DFT results

Task: estimate the transition-state theory on HSE06-D3(BJ)//r2SCAN+rVV10 with a ωB97M-V cluster correction result for the reaction O-SnCl3* + NH3 → O-SnCl2(NH2)* + HCl (co-reactant's ligand exchange; following O-H* + SnCl4 → O-SnCl3* + HCl; the grafted Sn is bonded to one O of the surface) on SiO2(101) (α-cristobalite, 4.9 single silanols/nm²) (1.63 nm² cell) (remark: r2SCAN+rVV10 missed its lab check on barriers; a lower path may exist; the products lie above the transition state).
Answer: log10 of the rate of crossing the barrier in s⁻¹ (from the gas at 1 Torr, per free site, 400 °C) 0.6, log10 of the rate constant of crossing the barrier in s⁻¹ (from the adsorbed state, 100 °C) -6.0, log10 of the rate constant of crossing the barrier in s⁻¹ (from the adsorbed state, 200 °C) -2.2, log10 of the rate constant of crossing the barrier in s⁻¹ (from the adsorbed state, 300 °C) 0.2 and log10 of the rate constant of crossing the barrier in s⁻¹ (from the adsorbed state, 400 °C) 2.0

Task: estimate the PBEsol ΔSCF on r2SCAN+rVV10 geometries result for an N atom (in C10H30N5Ta; bonded to 2 C and Ta; one of 3 alike) of reacted Ta(NMe2)5 (split into C8H24N4Ta (on Ga and O) and C2H6N (on Ga)) on bare a-InGaZnO4 (coverage 0.86 per nm²) (remark: not checked against measurements; one small patch, and a learned potential made the glass; other products may be lower).
Answer: core-level N 1s binding-energy shift (relative to N bonded to 2 C and Ta in gaseous Ta(NMe2)5, a mean over 5 such atoms) 0.87 eV